Calculated properties

| Crystal | Space group | Case | Theory | Remark | Result |
|---|---|---|---|---|---|
| single Zr atom on free-standing graphene with a six-atom vacancy (one ring removed) whose 6 edge atoms are each terminated by one H | - | at its adsorption site | r2SCAN+rVV10 | - | Bader charge of Zr 1.04 e; Hirshfeld moment of Zr 1.74 μB; net spin moment 2 μB; shortest Zr-C distance 2.34 Å |
| orthorhombic Hf0.5Zr0.5O2 between W(001) electrodes | - | Zr atom (bonded to 7 O at 2.01 to 2.30 Å; 4.9 Å into the orthorhombic Hf0.5Zr0.5O2 from the electrode's outer plane that the polarization points towards) in a stack | r²SCAN | one small model of the interface | Bader charge of Zr (ground state) 2.68 e |
| pristine MgO (100) facet | - | Zr atom (bonded to 3 N and 5 C, and to O of the surface) of intact adsorbed ZrCp(NMe2)3, areal coverage of 0.71 per square nanometer | r2SCAN on r2SCAN+rVV10 geometries | a bond of the surface opens | Bader charge of Zr (ground state) 2.34 e; Bader charge of Zr (with the core hole, counting its charge) 2.17 e; adsorbate's gain of Bader electrons with the core hole (which overstates the charge transfer) 0.22 |
| bixbyite In2O3 | Ia-3 | Zr on In's site next to interstitial O, charge +1, on the In site with 6 O at 2.13 to 2.23 Å, atom: Zr with 7 O at 2.09 to 2.21 Å, part of the defect | r²SCAN | - | Bader charge of Zr (ground state) 2.63 e |
| Cu | Fm-3m, No. 225 | Zr_Cu at the (111) extrinsic stacking fault | r²SCAN | - | Bader charge of Zr (on the site nearest the fault plane) 1.51 e; distance from Zr to its nearest atom (on the site nearest the fault plane) 2.617 Å; Bader charge of Zr (far from the fault) 1.51 e; distance from Zr to its nearest atom (far from the fault) 2.617 Å; relaxation volume (far from the fault) 11.9 Å³ |
| monoclinic ZrO2 | P21/c | Rh on Zr's site, charge -1 | r²SCAN | - | Bader charge of Zr (mean over 2 atoms 3.4 Å from the defect's centre) 2.66 e; Bader charge of O (one atom 3.4 Å from the defect's centre) -1.30 e; Bader charge of Zr (mean over 2 atoms 3.6 Å from the defect's centre) 2.66 e; Bader charge of O (one atom 3.7 Å from the defect's centre) -1.30 e; Bader charge of Zr (mean over 2 atoms 3.8 Å from the defect's centre) 2.65 e; Bader charge of O (one atom 5.3 Å from the defect's centre) -1.30 e |
| bare monoclinic HfO2(-111) | - | Zr atom (bonded to 4 Cl, and to 2 O of the surface) of intact adsorbed ZrCl4, coverage 0.76 per nm² | r2SCAN on r2SCAN+rVV10 geometries | partly dissociated, with a bond stretched by over 18% | Bader charge of Zr (ground state) 2.48 e; Bader charge of Zr (with the core hole, counting its charge) 2.42 e; adsorbate's gain of Bader electrons with the core hole (which overstates the charge transfer) 0.47 |
| HfZrO₄ | Pc, No. 7 | fluorine-hydrogen pair (F(O)–Hᵢ), polar orthorhombic phase, Hf and Zr in alternate (001) planes, charge -2, on the O site with 2 Zr at 2.04 to 2.16 Å and 1 Hf at 2.13 Å, atom: Zr with 1 H at 1.92 Å, 6 O at 2.16 to 2.88 Å and 1 F at 2.24 Å, 1.9 Å from the defect | r²SCAN | - | Bader charge of Zr (ground state) 2.06 e; change in the Bader charge of Zr (from the perfect crystal) -0.61 e |
| (2×2)-O_hcp/Ru(0001) at θ_O = 0.25 | - | Zr atom (bonded to 3 N and 5 C, and to O of the surface) of intact adsorbed ZrCp(NMe2)3, areal coverage of 0.99 per square nanometer | r2SCAN on r2SCAN+rVV10 geometries | - | Bader charge of Zr (ground state) 2.32 e; Bader charge of Zr (with the core hole, counting its charge) 2.13 e; adsorbate's gain of Bader electrons with the core hole (which overstates the charge transfer) 0.80 |
| bare α-Al2O3(0001) | - | Zr atom (bonded to 4 Cl, and to 3 O of the surface) of intact adsorbed ZrCl4, coverage 0.73 per nm² | r2SCAN on r2SCAN+rVV10 geometries | less sure, as electrons probably drifted into a level that the hole pulls down | Bader charge of Zr (with the core hole, counting its charge) 2.43 e; adsorbate's gain of Bader electrons with the core hole (which overstates the charge transfer) 0.48 |
| OH-terminated amorphous SiO₂ (4.1 OH nm⁻²) | - | Zr atom (bonded to 4 N, and to 2 O of the surface) of intact adsorbed Zr(NMe2)4, areal coverage of 0.69 per square nanometer | r2SCAN on r2SCAN+rVV10 geometries | one small patch, and a learned potential made the glass; the surface is metastable, as it has a lower form; at best metastable, as a reacted form is lower | Bader charge of Zr (ground state) 2.38 e; Bader charge of Zr (with the core hole, counting its charge) 2.30 e; adsorbate's gain of Bader electrons with the core hole (which overstates the charge transfer) 0.11 |
| one Zr atom on a substrate-free 1H-NbS₂ single layer with an isolated S vacancy in the upper atomic plane of S | - | landing site when arriving from above | rev-vdW-DF2 | - | Bader charge of Zr 1.18 e; Hirshfeld moment of Zr 0.00 μB; net spin moment 0 μB; shortest Zr-S distance 2.42 Å; shortest Zr-Nb distance 2.85 Å |
| monoclinic ZrO2(010) between TiN(001) electrodes with 5.5 more O per nm² | - | Zr atom (bonded to 8 O at 2.00 to 2.63 Å; bonded to the added O; 3.4 Å into the monoclinic ZrO2(010) from the electrode's outer plane) at interstitial O (1.8 Å into the monoclinic ZrO2(010) from the electrode's outer plane) in a stack | r²SCAN | one small model of the interface; includes a wider rearrangement of the stack | Bader charge of Zr (ground state) 2.67 e; gain of electrons on the atom with a core hole (in the bands within about 1 eV of the Fermi level) 0.33 |
| OH-terminated amorphous InGaZnO₄ (6.9 OH nm⁻²) | - | Zr atom (bonded to 4 Cl, and to 2 O of the surface) of intact adsorbed ZrCl4, areal coverage of 0.86 per square nanometer | r2SCAN on r2SCAN+rVV10 geometries | one small patch, and a learned potential made the glass; the surface is metastable, as it has a lower form; a bond of the surface opens | Bader charge of Zr (ground state) 2.51 e; Bader charge of Zr (with the core hole, counting its charge) 2.46 e; adsorbate's gain of Bader electrons with the core hole (which overstates the charge transfer) 0.41 |
| isolated Zr atom on a suspended pristine 1H-MoS₂ monolayer | - | at its adsorption site | r2SCAN+rVV10 | - | Bader charge of Zr 1.61 e; Hirshfeld moment of Zr 0.00 μB; net spin moment 0 μB; shortest Zr-S distance 2.30 Å; shortest Zr-Mo distance 3.28 Å |